- LuPdSn in P31m, Y substituting for Lu, 1 in 9: BEEF-vdW DOS within ~0.4 eV of EF 0.427 states/eV per atom
- ordered Hg0.5Mg0.25Zn0.25Se in I-4: r2SCAN meta-GGA vt (polycrystal) 1.689 km s⁻¹, elastic Debye temperature θD 188.7 K
- Au4In5Sn3 in I-42m, Hg substituting for In (site 3 of 3), 20% Hg: revTPSS DOS within ~0.4 eV of EF 0.329 states/eV per atom
- CuAuIn4 in I422: AM05 DOS within ~0.4 eV of EF 0.352 states/eV per atom
- behoite (BeH2O2), arsenic substitutional on oxygen (site 2 of 2), 1 in 16: MS-B86bl net spin magnetization integrated over the cell 1 μB
- Sc5Ag4Al(110) surface in P4/mmm, 7.2 Å film: r2SCAN meta-GGA mean NN distance 2.873 angstrom, film thickness (nucleus to nucleus) 5.017 angstrom, separation of the closest pair of atoms 2.778 angstrom
- BaCrS2 in P4/nmm, (100) surface, 11.4 Å film: r2SCAN meta-GGA net spin moment 1.00 Bohr magnetons per atom
- Cd2HgS3(11-20) surface in P3m1, 6.2 Å film: PBEsol+D3(BJ) surface energy 0.70 J/m2
- CaTlI3, mercury substitutional on thallium in a sheet, 1 in 6: HSE12 (remark: doubtful) electron affinity (EA) 4.51 eV
- MoCo2Al in P4/mmm, (110) surface, 7.6 Å film: MS1 (remark: doubtful: it includes the strain energy of another functional's geometry) surface energy 2.99 J/m2
- SnGe2ZnO4 in Pm: r2SCAN+rVV10 enthalpy of formation -1.27 eV atom⁻¹
- In8As3Sb5 in R3m, neutral Sb vacancy (site 4 of 5), 48-atom cell, from the pure elements: r2SCAN+D3(BJ)-ATM (remark: doubtful: it includes the strain energy of another functional's geometry) E_form 2.53 eV
- CoNi2B in Cmcm: r2SCAN+SOC net spin moment 0.48 Bohr magnetons per atom
- ordered MoTe1.25S0.75 in Cm: Hartree-Fock (remark: doubtful: it includes the strain energy of another functional's geometry) energy relative to the composition-weighted average of MoS2 and MoTe2 in their R3m forms 24.83 meV per atom
- Ir3Ni, film with its surfaces parallel to the (100) planes, about 8 Å thick, with Be for the outermost Ir: HSE06 hybrid DFT theoretical band gap Eg 0.00 eV
- Sn3Si4C3 in P1, neutral carbon vacancy (site 3 of 3), 30-atom cell: HSE06 hybrid DFT DOS within ~0.4 eV of EF 0.126 states/eV per atom
- Cs2Li2TiSe4 in C222: r2SCANh lowest photon energy hν with α ≥ 10 μm⁻¹ 3.465 eV, reflectivity at 589 nm 14.03 %, refractive index at 589 nm 2.198, extinction coefficient κ (λ = 589 nm) 0.000, refractive index at 193 nm 1.782, extinction coefficient κ (λ = 193 nm) 1.229
- indium(III) bromide in C2/m, isolated sheet, 1 layer: r2SCAN+D3(BJ) theoretical band gap Eg 3.59 eV
- Y2NiAs2 in P63/mmc, (11-20) surface, 6.1 Å film: HSE03 (remark: doubtful: it includes the strain energy of another functional's geometry) surface energy 1.47 J/m2
- AgPbSeF in P4/nmm, neutral Ag interstitial, 32-atom cell: HSE06 hybrid DFT theoretical largest spacing between adjacent energy levels near the Fermi level 1.732 eV, theoretical energy of the lowest unoccupied state relative to the highest occupied state 0.000 eV
- LaCu2InO4(11-20) surface in P-3m1, 3.6 Å film: HSE06 hybrid DFT theoretical Eg^dir 2.515 eV
- RhCu3Al6 in P3m1: r2SCAN+D3(BJ) DOS within ~0.2 eV of EF 0.163 states/eV per atom
- BaAu2SiS2Se2 in P21212: DD-r2SCANH lowest photon energy hν with α ≥ 10 μm⁻¹ 3.585 eV, reflectivity at 589 nm 19.67 %, refractive index at 589 nm 2.594, extinction coefficient κ (λ = 589 nm) 0.002, refractive index at 193 nm 2.348, extinction coefficient κ (λ = 193 nm) 1.700
- wurtz-stannite Ag2CdSiS4, bismuth substitutional on silicon, 1 in 4: DFT-LDA (remark: doubtful: it includes the strain energy of another functional's geometry) energy of substitution 2.92 eV
- BaMgAuAg in R3m, neutral antisite magnesium on the gold sublattice, 32-atom cell: r2SCAN meta-GGA average outward relaxation of the first-neighbor shell around the defect 0.049 angstrom, displacement d_max of the most displaced host atom 0.127 angstrom
- Mo7Ni in Im-3m: optB86b-vdW DOS within ~0.4 eV of EF 0.911 states/eV per atom
- In6P4SbAs in Pm: WC (remark: doubtful: it includes the strain energy of another functional's geometry) enthalpy of formation -0.17 eV atom⁻¹
- Sc3In3Al2N8 in P3m1, Zn substituting for Al (site 2 of 2), 1 in 4: r2SCAN+rVV10 theoretical largest spacing between adjacent energy levels near the Fermi level 1.619 eV, theoretical energy of the lowest unoccupied state relative to the highest occupied state 0.000 eV
- SrRhGa(100) surface in P4/nmm, 13.1 Å film: DFT (PBEsol) surface energy 1.05 J/m2
- CsHBr2 in I4/mcm: r2SCAN meta-GGA average volume per atom 35.0 Å³/atom
- SrLaO4(010) surface in Cm, 6.1 Å film: r2SCAN+D3(BJ)-ATM surface energy 0.92 J/m2
- CaZnIn(10-10) surface in P-62m, 6.3 Å film: DFT (PBEsol) vacuum work function 2.90 eV